[one-shot HSE06 on r²SCAN+rVV10 orbitals and geometries] substrate-free SnO2 film (tetragonal rutile, P42/mnm) with (110) orientation and 4 layers of cations, 2×1 surface cell, 43 Å², top and bottom faces each with 1 substitutions of 2 Cl for one O (remark: this method missed its lab check; the k-mesh can miss a band edge): depth of the bulk valence band maximum below the average of the two surface vacuum levels = 9.54 eV
[rev-vdW-DF2] reaction Al(iPr-amd)(CH3)* → Al(CH3)* + iPr-amd* on Co(0001), iPr-amd: N,N'-diisopropylacetamidinate (remark: this method puts whole depositions too far uphill): surface reaction energy ΔE, each adsorbate in its own cell = 0.19 eV
[r2SCAN] AlAs (aluminium arsenide) (F-43m), vacant Al site at the As-core 90° Shockley partial dislocation, Burgers vector 1/6⟨112⟩, line along ⟨110⟩, glide plane (111), core structure: glide set, with the double-period reconstruction, one defect per 16.1 Å of line (remark: not checked against measurements): (+3/+1) transition level above the bulk valence band maximum for the defect in bulk material = 0.27 eV, (+1/0) transition level above the bulk valence band maximum for the defect in bulk material = 0.34 eV, (0/-1) transition level above the bulk valence band maximum for the defect in bulk material = 0.56 eV, (-1/-2) transition level above the bulk valence band maximum for the defect in bulk material = 0.85 eV, (-2/-3) transition level above the bulk valence band maximum for the defect in bulk material = 1.19 eV
[r2SCAN] amorphous oxide with a metal composition of In:Ga:Zn = 3:1:1, H atom (of a hydroxyl; nearest O at 1.013 and 1.58 Å; its O has Zn at 2.01 Å (which has 4 O), In at 2.12 Å (4 O), Zn at 2.18 Å (5 O)) at interstitial H (charge -1; as a hydroxyl; nearest metals In at 2.3 Å, Zn at 2.3 Å, Zn at 2.6 Å, In at 2.7 Å and In at 2.8 Å) (remark: such values missed their lab check, which had only other elements; a learned potential made the glass; it may ionize in a larger cell; metals trap two of the electrons, and in HSE06 such forms are almost never as stable as charge +1): ²H C_Q = 0.165 MHz, quadrupolar asymmetry parameter η_Q = 0.08
[r²SCAN+rVV10] OH on the pristine TiO2-terminated (001) surface of tetragonal SrTiO3, molecular adsorbate, areal density 0.83 nm⁻² (remark: a self-trapped state could be lower; the gap nearly closes, so it's sensitive to the cell and method; the real surface's reconstruction is left out): surface deformation energy = 1.29 eV, adsorbate preparation energy = 0.01 eV, adsorbate-surface interaction energy relative to the deformed fragments = -3.35 eV, E_ads,nl (nonlocal dispersion part of the adsorption energy) = -0.08 eV, ΔE_ZPE on adsorption = 0.11 eV, highest adsorbate harmonic frequency = 3856 1/cm
[r2SCAN] Re (rhenium) (P63/mmc), freestanding 2.95-nm-thick (10-11)-oriented thin film, slab of 28 atomic layers cleaved to leave Re 0.35 Å above the underlying plane on each face: optimized spacing between layers 1 and 2, counted from the top surface = 0.319 Å, optimized spacing between layers 2 and 3, counted from the top surface = 1.724 Å, optimized spacing between layers 3 and 4, counted from the top surface = 0.281 Å
[B2GP-PLYP-D3(BJ)//ωB97X-D3(BJ)] gas-phase dissociative electron attachment e⁻ + SnMe3(NiPr2) → SnMe3⁻ + NiPr2 (remark: not checked against measurements): thermodynamic threshold energy at 0 K = 1.16 eV
[HSE06] diamond-cubic germanium (Fd-3m), vanadium at an interstitial site, at the measured lattice, charge +2, spin 3/2, about Td symmetry, nucleus: Ge with 4 Ge at 2.44 to 2.45 Å, 6.19 Å from the atom with the most spin, mean of 12 alike: net unpaired spin inside the atomic Voronoi polyhedron = 0.002 electrons
[LDA] rock salt Al0.67Sc0.33N with Si on 4.17% of the cation sites and C on 4.17% of the anion sites, stress-free, one quasi-random Al30Sc16Si2C2N46 cell (remark: not checked against measurements): a-axis lattice constant = 4.177 Å
[HSE06 (relaxed in HSE06)] an interstitial N2 molecule in amorphous In-Zn oxide (In:Zn = 1:1), mean over sites beside voids (remark: a learned potential made the glass; not checked against measurements; a lower hop is often missed; one hop doesn't show how mobile it is): lowest single-hop migration barrier of N2 in charge state 0 = 1.60 eV
[rev-vdW-DF2] surface reaction CH3CH2OH* → CH3CHOH* + H* over Ru(0001) at a Me-amd coverage of 3.1 per nm², 1.59 nm² cell, Me-amd: N,N'-dimethylacetamidinate (remark: not checked against measurements): surface reaction energy ΔE, each adsorbate in its own cell = 0.36 eV
[DD-PBE0] O_i in a-In2O3, at a site where it rests at charge 0 as a peroxide ion, with O bonded to In at 2.20 Å, In at 2.49 Å, In at 2.58 Å, In at 2.65 Å, and O bonded to In at 2.21 Å, In at 2.27 Å, In at 2.31 Å, Fermi level at the conduction band minimum, against ½O2 (remark: a learned potential made the glass; not checked against measurements, and a related check on crystals missed; one site in one model): E_form, charge state -2 = -0.71 eV
[PBEsol on r²SCAN+rVV10 geometries] free-standing ZrO2 slab (parent phase: tetragonal P42/nmc, orientation: (110), cation layers: 6), hkl in the 3.6 × 3.6 × 5.2 Å cell setting, 2 HF/26 Å² adsorbed on each face (remark: not checked against measurements; it may have no barrier to the lower form; only metastable): surface formation energy (mean of both faces, relative to the crystal and free HF at 0 K) = -0.95 J/m², relative energy (references: bulk monoclinic P21/c and free HF, 0 K) = -182.5 meV per cation
[optB88-vdW//rev-vdW-DF2] an adlayer of atomic O on Al/Ru-terminated RuAl(110), 1.01 nm² cell (remark: not checked against measurements; the surface itself rearranges; lies above a mixture of thinner and denser layers in rev-vdW-DF2; may be far too high, as forms that rebuild the surface were set aside): E_f per adsorbate at 13.8 nm⁻² (average, referenced to O2(g)) = -3.11 eV
[r²SCAN+rVV10 on r²SCAN geometries] rhodium interstitial in amorphous ZrO2, total charge +2, E_F halfway between the band edges, sample mean over cells with the metal at each cell's lowest-energy site (remark: not checked against measurements; a learned potential made the glass): solution energy referenced to bulk Rh = 1.41 eV, dissolution energy with respect to a free Rh atom = -4.38 eV
[rev-vdW-DF2] HCl adsorbed on Al/Cu-terminated θ-CuAl2(101): adsorbate Cl–H bond length = 1.33 Å
[harmonic transition-state theory on optB88-vdW//rev-vdW-DF2] reaction SiHCl3* → SiHCl2* + Cl* on Si-terminated MnP-type RhSi(011) (axes b < a < c) precovered with 20.2 Rh per nm², periodic surface cell of 1.58 square nanometres (remark: the same calculation in rev-vdW-DF2 missed its lab check on clean surfaces' barriers; the saddle is mainly another motion than the bond's breaking): lg(k_rev/s⁻¹) at 300 °C, site-normalised, unit coverages = -10.8, reactive sticking coefficient at 300 °C (log10) = 0.0
[HSE06 on r²SCAN geometries] amorphous oxide with a metal composition of In:Ga:Zn = 1:4:1, O atom (bonded to 2 Ga; to 3 Ga without the defect; 2.60 Å from the defect) at an O vacancy holding two H (charge 0; as two H on metals; the missing O was bonded to 2 Ga and 1 Zn; nearest metals Ga at 1.8 Å, Ga at 2.4 Å, Zn at 2.6 Å, Ga at 3.0 Å and Ga at 3.6 Å) (remark: such values missed their lab check; a learned potential made the glass; includes a lasting rearrangement of the glass): oxygen-17 quadrupolar coupling C_Q = -5.01 MHz
[r2SCAN] monoclinic HfO2 (P21/c), N on O's site, threefold O site, charge +4, 1 unpaired electron, N relaxed off the site, like an interstitial beside a vacancy: N self-force constant along the softest principal axis = 7.0 eV/Å², on-site IFC of N (intermediate axis) = 29.4 eV/Å², maximum principal value of the onsite force-constant tensor Φ_ii of the nitrogen atom = 37.7 eV/Å²
[PBEsol on HSE06 geometries] zinc-blende gallium(III) phosphide (F-43m), Zr at the Ga position, charge -1, spin 1, about Td symmetry, nucleus: Zr with 4 P at 2.51 to 2.52 Å, part of the defect and with the most spin (remark: hardly checked against measurements for such a metal; a mean over unlike nuclei or directions; much of the isotropic part may be the PAW potential's error; the isotropic part is numerically unsure by about 3 MHz; the orbital term is left out, and may be large; the isotropic part lacks core polarization): ⁹¹Zr isotropic hyperfine coupling constant = 30.9 MHz
[PBE0-D3(BJ)/SMD//B3LYP-D4] aqueous-phase acidic Si–Cl hydrolysis with H3O⁺ in a Si(SiH3)3–Cl cluster representing silicon after halogen etching, no-adduct direct mechanism, +1 explicit H2O, 1 M etchant (remark: this method missed its lab check; no saddle was found, so a constrained structure stands in for it; with so few waters the separated reactants lie too high, so the etchant seems too reactive): free energy of activation (ΔG‡) measured from the separate reactants for replacing the Si-Cl bond with Si-O at 25 °C = 120.1 kJ mol⁻¹
[r2SCAN] N dangling bond + H, backed by two Si, near the interface of Si3N4 on polar Al0.25Ga0.75N faces, Si3N4/Al0.25Ga0.75N interface #2 (N-polar, (000-1)), 1.8 Å on the amorphous Si3N4 side (remark: one site in one model; a lower structure may be missing; not checked against measurements): binding energy E_b referenced to an isolated H atom, positive for a bound state, with the defect charge unchanged at 0 = 4.66 eV, binding energy with respect to free atomic hydrogen (positive if favorable) for a Fermi level at the Al0.25Ga0.75N valence band edge = 4.66 eV, hydrogen binding energy referenced to the isolated atom (Fermi energy at the center of the Al0.25Ga0.75N bandgap, positive if favorable) = 4.34 eV, energy released on binding a free H atom with the Fermi level at the bottom of the Al0.25Ga0.75N conduction band = 2.89 eV
[HSE06 on r²SCAN geometries] amorphous oxide with a metal composition of In:Ga:Zn = 1:3:6, O atom (bonded to 1 In and 3 Zn; 3.70 Å from the defect) at interstitial H (charge +1; as a hydroxyl; nearest metals Ga at 2.5 Å, Zn at 2.6 Å, In at 3.0 Å, Zn at 3.0 Å and Zn at 3.1 Å) (remark: such values missed their lab check; a learned potential made the glass): oxygen-17 quadrupolar coupling C_Q = 1.14 MHz
[r²SCAN molecular dynamics] Mo(110), with half a layer of O in threefold hollows (2×1), one impact of a neutral 15 eV Ar atom, incident along the normal, on a line that passes 0.97 Å from Mo 0.1 Å below the top and 1.70 Å from Mo at the top, slab at 0 K, depths below the host's highest atom, negative above it (remark: one trajectory, not a mean): E_k(projectile) at t = 1.3 fs = 15.03 eV, E_k(projectile) at t = 8.9 fs = 15.00 eV, E_k(projectile) at t = 16.6 fs = 14.74 eV, E_k(projectile) at t = 24.4 fs = 13.54 eV, E_k(projectile) at t = 33 fs = 7.29 eV, E_k(projectile) at t = 37.4 fs = 3.23 eV